Calculated properties

crystal  space group  system  method  remark  formation enthalpy [eV/atom]  observed
Si$_{2}$GeSn  P3m1  -  DFT (r2SCAN)  doubtful: it includes the strain energy of another functional's geometry  0.2  -
HfSTe  P3m1  2D form, 1 ML  DFT (LDA)  doubtful: it includes the strain energy of another functional's geometry  -1.2  -
chalcopyrite CdGeAs$_{2}$  -  -  PET-MAD-S 1.6+D3(BJ) (machine-learned potential)  -  -0.1  formation enthalpy -64.8 kJ/mol, or -0.168 eV/atom
Na$_{2}$NbSbO$_{6}$  R3  -  DFT-PBE  -  -2.1  -
Ta$_{2}$C  R-3m  -  DFT-PBEsol  -  -0.5  Ta2C (P-3m1): formation enthalpy -48.5 kcal/mol (298 K)
W3VS4Se4  P-6m2  -  MS2  doubtful: it includes the strain energy of another functional's geometry  -0.7  -
YScInN$_{3}$  C2/m  -  DFT-PBEsol  -  -1.2  -
Sc6YGa3N10  Amm2  -  PET-MAD-S 1.6 (machine-learned potential)  -  -1.5  -
Sr2RuPbO6  C2/m  -  DFT (LDA)  doubtful: it includes the strain energy of another functional's geometry  -2.1  -
W2Se3Te  Pmc21  sheet, 1 layer  DFT (r2SCAN)  doubtful: it includes the strain energy of another functional's geometry  -0.5  -
CsCl-type LiHg  -  -  DFT-PBEsol  -  -0.4  formation enthalpy -20.8 kcal/mol
HInO$_{2}$  Pmn2$_{1}$  -  DFT (r2SCAN)  -  -1.6  -
Ni$_{2}$GeSi  Pmn2$_{1}$  -  DFT-PBEsol  -  -0.5  -
HfZr$_{2}$Sn$_{3}$Se$_{12}$  -  2D form  DFT-PBE  -  -0.8  -
HfZrNbN$_{3}$  Imm2  -  DFT (LDA)  doubtful: it includes the strain energy of another functional's geometry  -1.9  -
InGaAlAs$_{3}$  P3m1  -  DFT (r2SCAN)  -  -0.5  -
Zr$_{2}$CoNi$_{3}$Si$_{4}$  C222  -  DFT-PBEsol  -  -0.9  -
Sn2CuO3  P4/nmm  -  rev-vdW-DF2  -  -1.1  -
TaSi5C6  P3m1  -  PET-OMAD-S (machine-learned potential)  -  -0.1  -
Mg$_{12}$Co$_{5}$Ni  C222  -  MACE-MPA-0 (machine-learned potential)  -  0.0  -
KRb2Bi  No. 216  -  r2SCAN+D3(BJ)  doubtful: it includes the strain energy of another functional's geometry  -0.5  -
CaFeCoP$_{2}$  I-4m2  -  DFT-PBE  -  -0.9  -
BiRuO$_{3}$  R3c  -  DFT (r2SCAN)  -  -1.1  -
LiNbS$_{3}$  R3c  -  WC  doubtful: it includes the strain energy of another functional's geometry  -1.0  -
HfTiGe$_{2}$  Amm2  -  DFT-PBE  -  -0.5  -
TaMo2SnSe8  P-6m2  -  PBE+D3(BJ)  -  -0.5  -
Mg$_{8}$Te$_{3}$SSe$_{4}$  R-3m  -  PET-OMAD-S (machine-learned potential)  -  -1.1  -
epsilon-Cu$_{3}$Sn  Pmmn  -  DFT (LDA)  doubtful: it includes the strain energy of another functional's geometry  0.0  formation enthalpy -32.8 kJ/mol (orthorhombic Cu3Ti type)
SnPbSi4C5Ge  Pm  -  revTPSS  doubtful: it includes the strain energy of another functional's geometry  0.3  -
Cs$_{2}$PbGeBr$_{6}$  I4/m  -  PET-OMAD-S (machine-learned potential)  -  -1.3  -
Bi$_{2}$PCl$_{2}$I  Pmn2$_{1}$  -  SevenNet-l3i5+D3(BJ) (machine-learned potential)  -  -0.6  -
Zr$_{4}$CuAuSe$_{8}$  F-43m  -  DFT-PBE  doubtful: it includes the strain energy of another functional's geometry  -1.1  -